formula  symmetry  system  functional  remark  result
V_O in low-density a-InGaZnO₄ (5.53 g/cm³)  -  168-atom supercell, sample 1  HISS + transition-state theory with r2SCAN prefactors  a learned potential made the glass; not checked against measurements  log10 of the defect diffusivity in cm²/s, charge +2, 100 °C -23.5; log10 of the defect diffusivity in cm²/s, charge +2, 200 °C -18.7
bare anatase TiO2(101)  -  F atom (in ClF2; bonded to Cl; F-Cl 1.64 Å) of reacted ClF3 (split into ClF2 (on O) and F (on Ti)), coverage 0.86 per nm²  HSE06 ΔSCF on r2SCAN+rVV10 geometries  not checked against measurements; other products may be lower; less sure, as electrons probably drifted into a level that the hole pulls down  core-level F 1s binding-energy shift relative to F bonded to Cl in gaseous ClF₃, a mean over 3 such atoms -0.77 eV
Ir-substituted W(100) (one host atom replaced in the top layer)  -  -  rev-vdW-DF2  -  vertical position of Ir above the clean surface's outermost atoms -0.12 angstrom; distance of Ir from the ideal lattice position 0.26 angstrom; d_min(Ir–W) 2.63 angstrom; Ir Bader charge -0.99 e; greatest distance moved by a host atom 0.17 angstrom
diamond cubic Si  Fd-3m  Bi on Si's site next to a vacancy of Si, charge 0, spin 1/2, about Cs symmetry, nucleus: Si with 3 Si at 2.34 to 2.35 Å and 1 Bi at 2.71 Å, 4.57 Å from the atom with the most spin  DD-PBE0 on HSE06 geometries  the ground state is unsure; may be spin-contaminated; rough, as it's sensitive to the k-mesh; the isotropic part lacks core polarization  isotropic ²⁹Si hyperfine parameter A_iso 25.6 MHz; A_dip(²⁹Si) (A∥ = A_iso + 2A_dip) 8.02 MHz
the reactant complex of the gas-phase ligand exchange WHF5 + AlH3 → WH2F4 + AlH2F  -  singlet  r2SCAN-D4//ωB97X-D3(BJ)  not checked against measurements  ΔH_298 with respect to the isolated reactants -110.1 kJ/mol
bare α-Al2O3(0001)  -  ligand transfer O* + Hacnac → O-H* + acnac* (acnac = 4-iminopent-2-en-2-olate), which hands acnac to a top Al atom (originally bonded to 3 O), 1.37 nm² cell  r2SCAN+rVV10  not checked against measurements  forward activation barrier starting from the adsorbed reactant 0.42 eV; transition state energy with respect to the separated reactants -2.13 eV; reverse activation barrier, Ea,rev 0.80 eV
atomic I adsorbed on Ru/Si-terminated CsCl-type RuSi(110) precovered with 6.2 CO per nm²  -  0.97 nm² surface supercell  RPBE//rev-vdW-DF2  the same calculation in rev-vdW-DF2 missed its lab check on clean surfaces  adsorption energy E_ads (negative = bound) -1.74 eV; ΔE_ads relative to the clean surface (positive = weaker adsorption) 0.37 eV
orthorhombic ZrSi₂  Cmcm  lanthanum diffusion via vacancies, on Si's site, paired with a Si vacancy, axes c < a < b  PBEsol on r2SCAN geometries  the same calculation in r2SCAN missed its lab check  diffusion activation energy at constant vacancy concentration -0.44 eV
interstitial H in amorphous In-Nb oxide (In:Nb = 5:1)  -  mean over sites  HISS + transition-state theory with r2SCAN prefactors  a learned potential made the glass; not checked against measurements; in r2SCAN it would probably ionise first at some sites  order of magnitude (log10) of the per-second rate of the lowest-barrier H hop among the metals at 100 °C, charge state -1 -1.0; order of magnitude (log10) of the per-second rate of the lowest-barrier H hop among the metals at 250 °C, charge state -1 3.0; order of magnitude (log10) of the per-second rate of the lowest-barrier H hop among the metals at 400 °C, charge state -1 5.2
amorphous Si₂N₂O terminated with 1.7 NH₂, 3.4 OH and 3.4 NH groups per nm²  -  etch step (*NH)(*O)SiF2 + HF(g) + HF(g) → (*NH)SiF3 + *OH + HF(g) (HF breaking the Si-O back bond, with a second HF as the proton's relay; once the site has reacted with 1 HF), reactive Si, pre-reaction bond lengths F 1.58, F 1.60, O 1.62, N 1.68 Å, 1.62 Å bond broken, 1.18 nm² supercell  r2SCAN+rVV10  one patch of a glass that a learned potential made; one site of one small amorphous model; the saddle covers only a later part of the step; the surface is metastable, as it has a lower form  ZPE correction to ETS (referenced to the separated reactants) 0.10 eV
(101)-oriented α-cristobalite SiO₂ with a single-silanol surface concentration of 4.9 × 10¹⁴ cm⁻²  -  surface O atom (bonded to Si, and to Y of the adsorbate; 0.3 Å below the adsorbate-free surface's top heavy atom) beside the adsorbed product of the step O-Y(C5H5)2* + O3 → O-Y(C5H5)(C5H5O3)* (earlier: YCp3 binds at O-H and loses Cp as CpH), at a coverage of 0.61/nm²  r2SCAN+rVV10  the product may have lower forms  r(O-Si) 1.59 angstrom; oxygen–yttrium bond distance to the adsorbate 2.15 angstrom
cubic CoTi  Pm3̄m  neutral titanium vacancy, reconstructed geometry, one Co leaves its site to form an antisite Co_Ti, μ_Ti = μ(pure Ti)  PBEsol on rescaled r2SCAN geometries  not checked against measurements; run without spin, though r2SCAN and PBEsol would make the crystal ferromagnetic; the whole cell distorts around the lone vacancy, so it may depend much on the cell's size  formation energy E_f 1.6 eV
polar o-phase (Pca21) HfO₂ (001) film with 6 layers of metal ions and vacuum on both sides  -  polar axis [001], 2 HF added to each side of the 26 Å² surface cell, positive and negative refer to the as-cut polarization  PBEsol on r2SCAN+rVV10 geometries  not checked against measurements; the film left that phase as it relaxed, and what it became depends on the search; sensitive to the arrangement of H  vacuum level of the positively polarized surface relative to the negatively polarized surface 0.00 eV
hexagonal MoP  P6̄m2  substitutional iron on the phosphorus site, chemical-potential range limited by precipitation of the pure elements or by vacancies forming spontaneously, without other compounds as competing phases  r2SCAN  not checked against measurements  defect formation energy of dissolved Fe, Mo-rich chemical potentials, bulk Fe reference 1.74 eV; defect formation energy of dissolved Fe, P-rich chemical potentials, bulk Fe reference 3.16 eV
clean β-Si₃N₄(0001) slab  -  surface Si atom (bonded to 3 N, and to Cl of the adsorbate; 0.3 Å below the adsorbate-free surface's top heavy atom; one of 2 alike) beside intact adsorbed SiHCl3, at a coverage of 0.67/nm²  r2SCAN ΔSCF on r2SCAN+rVV10 geometries  its lab check passed, but had no case like this; the surface is metastable, as it has a lower form; at best metastable, as a reacted form is lower  Si 2p3/2 core ionization energy (relative to the vacuum level of the surface with no adsorbate, calibrated using one experimental peak) 107.07 eV; Si 2p3/2 chemical shift referenced to the substrate's own Si 2p3/2 line 0.26 eV; initial-state Si 2p3/2 chemical shift referenced to the substrate signal 0.28 eV; final-state (screening) contribution to the Si 2p3/2 binding energy shift from the substrate line -0.02 eV
the gas-phase oxidative addition Rh(CH2CHCH2)(CO) + SiHCl3 → RhH(CH2CHCH2)(SiCl3)(CO)  -  -  ωB97X-D3(BJ)  the bond is only partly broken in the product  separation in the product of the silicon and hydrogen atoms whose bond was cleaved 1.86 angstrom; Mayer bond order of the broken Si-H bond in the product 0.36; new Rh–Si bond length in the product 2.24 angstrom; Mayer's bond order for the new rhodium-silicon bond in the reaction product 0.92; new Rh–H bond length in the product 1.61 angstrom; Mayer's bond order for the new rhodium-hydrogen bond in the reaction product 0.61